Calculated properties

Os (P63/mmc), free-standing 0.69 nm thick (11-20) film, 5 atomic layers
functional: DFT-r2SCAN
N(E_F): 1.24 states/(eV atom)

PtAl (P2_13), free-standing 0.95 nm diameter [110] nanowire, wire stoichiometry Al17Pt17, 34 atoms in the 1D unit cell
functional: PBEsol + non-self-consistent spin-orbit coupling on rescaled r²SCAN geometries
remark: partly reconstructed from the ideal cut
N(E_F): 0.280 states/(eV atom)

Ru (P63/mmc), free-standing 0.7 nm thick (10-10) film, 6 atomic layers, both faces Ru-terminated and cut 0.78 Å above the next layer, with 8.7 F atoms/nm² adsorbed in an ordered layer on the top face
functional: PBEsol on rescaled r²SCAN geometries
remark: functionals differ widely on its moments
electronic density of states D(E_F) per atom of the conducting material: 1.40 states/(eV atom)

amorphous Ta2Si, melt-quenched
functional: DFT-PBEsol
remark: a learned potential made the glass
DOS at the Fermi level: 0.55 states/(eV atom)
energy above the I4/mcm crystal: 0.323 eV/atom

Ru2Al3 (I4/mmm), antisite disorder, long-range order parameter S = 0.90, with 1 fully ordered and 0 fully disordered
functional: r²SCAN on PBEsol geometries
remark: run without spin, though such a defect may be magnetic
N(E_F): 0.35 states/(eV atom)
ΔE per atom with respect to the ideal crystal: 0.090 eV/atom

titanium nitride (Fm-3m), free-standing 4.02 nm thick (100) film, 19-layer slab
functional: RPBE on rescaled r²SCAN geometries
N(E_F): 0.437 states/(eV atom)

IrAl (Pm-3m), free-standing 1.82 nm thick (111) film, 21 atomic layers, symmetric Al termination
functional: RPBE on rescaled r²SCAN geometries
N(E_F): 0.226 states/(eV atom)

copper (Fm-3m), free-standing 1.02 nm diameter [110] nanowire, 18 atoms per period
functional: DFT-r2SCAN
N(E_F): 0.283 states/(eV atom)

ruthenium aluminide (Pm-3m), free-standing 0.49 nm diameter [110] nanowire, wire stoichiometry Al3Ru3, 6 atoms in the 1D unit cell
functional: DFT-r2SCAN
remark: partly reconstructed from the ideal cut; magnetic here, unlike the bulk, perhaps spuriously; functionals differ widely on its moments; its moments gain little, and may vanish with more k-points
N(E_F): 0.342 states/(eV atom)

titanium trialuminide (I4/mmm), free-standing 0.79 nm thick (101) film, D022 structure, 9 atomic layers, both faces Al-terminated and cut 0.87 Å above the next Al layer
functional: PBEsol on rescaled r²SCAN geometries
N(E_F): 0.417 states/(eV atom)

rhodium aluminide (Pm-3m), free-standing 3.01 nm thick (111) film, 35 atomic layers, symmetric Al termination
functional: PBEsol + non-self-consistent spin-orbit coupling on rescaled r²SCAN geometries
N(E_F): 0.244 states/(eV atom)

niobium arsenide (I4_1md), free-standing 0.59 nm thick (001) film, 4 atomic planes, different top and bottom terminations (top: Nb), ordered array of 8.3 H adatoms per nm² on the upper surface
functional: PBEsol on rescaled r²SCAN geometries
remark: functionals differ widely on its moments
electronic density of states D(E_F) per atom of the conducting material: 0.898 states/(eV atom)

iridium monosilicide (Pnma), free-standing 0.58 nm diameter [010] nanowire, wire stoichiometry Ir3Si3, 6 atoms in the 1D unit cell
functional: PBEsol + non-self-consistent spin-orbit coupling on rescaled r²SCAN geometries
remark: its moments gain little, and may vanish with more k-points; run without spin, though it may be magnetic
N(E_F): 1.06 states/(eV atom)

CoSi2 (Fm-3m), free-standing 0.31 nm thick (111) film, 3 atomic layers, both faces Si-terminated and cut 0.77 Å above the next Co layer
functional: DFT-r2SCAN
N(E_F): 0.392 states/(eV atom)

Mo3Al (Pm-3n), randomly placed Al vacancies, 48% of Al sites, equivalent to 12.0 per 100 total lattice sites
functional: r²SCAN on PBEsol geometries
N(E_F): 0.77 states/(eV atom)

molybdenum (Im-3m), randomly placed interstitial C atoms, c = 3.0/100 per lattice site
functional: DFT-PBEsol
N(E_F): 0.63 states/(eV atom)

RhSi (Pnma), free-standing 0.75 nm diameter [010] nanowire, 10 atoms per repeat, as Rh5Si5
functional: RPBE on rescaled r²SCAN geometries
remark: functionals differ widely on its moments; its moments gain little, and may vanish with more k-points
N(E_F): 0.676 states/(eV atom)

Ti54C36N10 in amorphous form, formed by rapid cooling of the melt
functional: DFT-PBEsol
remark: some light atoms bonded to each other; a learned potential made the glass
DOS at the Fermi level: 0.49 states/(eV atom)

nickel disilicide (Fm-3m), free-standing 0.81 nm diameter [110] nanowire, wire stoichiometry Ni5Si10, 15 atoms in the 1D unit cell
functional: PBEsol on rescaled r²SCAN geometries
remark: run without spin, though it may be magnetic
N(E_F): 0.717 states/(eV atom)

Rh2Si (Pnma), randomly placed Rh vacancies, 9% of Rh sites, equivalent to 6.2 per 100 total lattice sites
functional: LDA on PBEsol geometries
remark: the perfect host distorts too
N(E_F): 0.64 states/(eV atom)

tantalum (Im-3m), free-standing 3.98 nm thick (110) film, 17-layer slab
functional: RPBE on rescaled r²SCAN geometries
N(E_F): 1.30 states/(eV atom)

gold (Fm-3m), free-standing 0.77 nm diameter [111] nanowire, 19 atoms per period
functional: PBEsol on rescaled r²SCAN geometries
remark: partly reconstructed from the ideal cut
N(E_F): 0.319 states/(eV atom)

tungsten (Im-3m), free-standing 0.9 nm thick (110) film, 4-layer slab
functional: PBEsol + non-self-consistent spin-orbit coupling on rescaled r²SCAN geometries
N(E_F): 0.696 states/(eV atom)

dimolybdenum nitride (I4_1/amd), free-standing 0.59 nm diameter [001] nanowire, wire stoichiometry Mo12N6, 18 atoms in the 1D unit cell
functional: PBEsol + non-self-consistent spin-orbit coupling on rescaled r²SCAN geometries
smeared DOS at E_F (Fermi level inside the gap): 0.0879 states/(eV atom)